compound & space group & case & theory & remark & formation energy [eV/atom] \\
\hline
GaCo₃C & Pm-3m, No. 221 & - & r2SCAN & - & 0.02 \\
Zn₆Mg₂Cs₂As₃P₃ & Fmm2, No. 42 & Fmm2 order with 57% unlike pairs & PBEsol & - & -0.39 \\
Ni₃PtFe₂ & P4/mmm, No. 123 & - & TM & doubtful: it includes the strain energy of another functional's geometry & -0.04 \\
MnCoY & Pmma, No. 51 & - & OFR2 & doubtful: it includes the strain energy of another functional's geometry & 0.03 \\